Simulation summary

crystal  case  method  remark  result
amorphous In-Ga-Zn oxide (In:Ga:Zn = 3:2:1)  In atom (neighbours O at 2.10, 2.13, 2.17, 2.21, 2.24 and 2.53 Å; nearest metal Ga at 3.02 Å; 5.0 Å from the defect) at an O vacancy with one H 3.4 Å away (charge 0; as H on metal; the missing O was bonded to 2 In and 2 Ga; the metals nearest to the vacant site are Ga at 1.9 Å, In at 2.0 Å, Zn at 2.2 Å, Ga at 2.9 Å and Zn at 3.7 Å)  HSE06 on r²SCAN geometries  a learned potential made the glass; this form is never the stable one in HSE06  atomic s spin population ρ$_s$ in the PAW sphere 0.003 electrons; p-orbital spin population in the atom's PAW sphere 0.001 electrons; n$_d$↑ − n$_d$↓ in the atom's PAW sphere 0.000 electrons
reduced-density amorphous InGaZnO$_4$ (ρ = 5.24 g cm⁻³)  O atom (neighbours Zn at 1.98 Å (which has 4 O), Zn at 1.99 Å (4 O), In at 2.20 Å (3 O), In at 2.30 Å (6 O); 5.43 Å from the defect) at an O vacancy holding one H (charge 0; as H on metal; the missing O was bonded to 2 Ga and 1 Zn; nearest metals Zn at 1.8 Å, Ga at 2.0 Å, Ga at 2.8 Å, Ga at 3.7 Å and Ga at 4.0 Å)  HSE06 on r²SCAN geometries  a learned potential made the glass; this form is never the stable one in HSE06  atomic s spin population ρ$_s$ in the PAW sphere 0.009 electrons; p-orbital spin population in the atom's PAW sphere 0.056 electrons
amorphous gallium-zinc oxide (1:5 Ga:Zn)  Zn atom (neighbours O at 1.95 and 2.00 Å; H at 1.64 Å; nearest metal Ga at 3.08 Å; 1.64 Å from the defect) at an O vacancy holding one H (charge 0; as H on metal; the missing O was bonded to 4 Zn; nearest metals Zn at 1.9 Å, Zn at 2.0 Å, Zn at 2.1 Å, Zn at 2.4 Å and Zn at 3.6 Å)  HSE06 on r²SCAN geometries  a learned potential made the glass; this form is never the stable one in HSE06  atomic s spin population ρ$_s$ in the PAW sphere -0.003 electrons; p-orbital spin population in the atom's PAW sphere 0.007 electrons; n$_d$↑ − n$_d$↓ in the atom's PAW sphere 0.005 electrons
amorphous Ga-Zn oxide (Ga:Zn = 2:1)  O atom (neighbours Ga at 1.86 Å (which has 4 O), Ga at 1.89 Å (3 O), Zn at 1.98 Å (4 O); 3.79 Å from the defect) at an O vacancy holding one H (charge 0; as H on metal; the missing O was bonded to 2 Ga and 1 Zn; nearest metals Ga at 1.8 Å, Ga at 1.9 Å, Zn at 3.3 Å, Ga at 3.3 Å and Ga at 3.3 Å)  LAK on r²SCAN geometries  a learned potential made the glass; the structure isn't a minimum in HSE06; it may ionize in a larger cell; this form is never the stable one in HSE06  atomic s spin population ρ$_s$ in the PAW sphere 0.010 electrons; p-orbital spin population in the atom's PAW sphere 0.058 electrons
amorphous indium-zinc oxide (2:1 In:Zn)  In atom (neighbours O at 2.05, 2.08 and 2.13 Å; nearest metal Zn at 3.13 Å; 3.08 Å from the defect) with the most spin in its sphere at an O vacancy holding one H (charge 0; as H on metal; the missing O was bonded to 2 In and 2 Zn; nearest metals Zn at 1.8 Å, Zn at 2.1 Å, In at 2.5 Å, In at 2.8 Å and In at 3.1 Å)  DFT (r2SCAN)  a learned potential made the glass; it may ionize in a larger cell; this form is never the stable one in HSE06  atomic s spin population ρ$_s$ in the PAW sphere 0.123 electrons; p-orbital spin population in the atom's PAW sphere 0.070 electrons; n$_d$↑ − n$_d$↓ in the atom's PAW sphere 0.007 electrons
amorphous In-Ga-Zn-O (In:Ga:Zn = 2:3:1)  In atom (neighbours O at 2.09, 2.11, 2.16, 2.16 and 2.44 Å; nearest metal Ga at 3.24 Å; 2.3 Å from the defect) at an O vacancy with one H 3.4 Å away (charge 0; as H on metal; the missing O was bonded to 2 In and 2 Ga; the metals nearest to the vacant site are In at 2.2 Å, In at 2.3 Å, Zn at 2.4 Å, In at 2.7 Å and Ga at 3.2 Å)  DFT (r2SCAN)  a learned potential made the glass; this form is never the stable one in HSE06  atomic s spin population ρ$_s$ in the PAW sphere 0.047 electrons; p-orbital spin population in the atom's PAW sphere 0.018 electrons; n$_d$↑ − n$_d$↓ in the atom's PAW sphere 0.005 electrons
amorphous indium-gallium oxide (3:1 In:Ga)  In atom (neighbours O at 2.09, 2.16, 2.20, 2.27, 2.27 and 2.27 Å; nearest metal Ga at 3.25 Å; 5.6 Å from the defect) at an O vacancy holding one H (charge 0; as H on metal; the missing O was bonded to 2 In and 1 Ga; nearest metals In at 2.0 Å, Ga at 2.2 Å, Ga at 2.9 Å, In at 3.3 Å and In at 3.6 Å)  DFT (r2SCAN)  a learned potential made the glass; it may ionize in a larger cell; this form is never the stable one in HSE06  atomic s spin population ρ$_s$ in the PAW sphere 0.006 electrons; p-orbital spin population in the atom's PAW sphere 0.001 electrons; n$_d$↑ − n$_d$↓ in the atom's PAW sphere 0.001 electrons
amorphous Ga-Zn oxide (Ga:Zn = 1:1)  H atom (neighbours Ga at 1.55 Å (which has 3 O); nearest O at 2.54 and 2.73 Å) at an O vacancy holding one H (charge 0; as H on metal; the missing O was bonded to 2 Ga and 1 Zn; nearest metals Ga at 1.8 Å, Ga at 1.8 Å, Ga at 3.5 Å, Zn at 3.6 Å and Zn at 3.6 Å)  LAK on r²SCAN geometries  a learned potential made the glass; this form is never the stable one in HSE06  atomic s spin population ρ$_s$ in the PAW sphere 0.034 electrons